First-principles data

* ZrTa3 in Fm-3m: AM05 calculated band gap 0.00 eV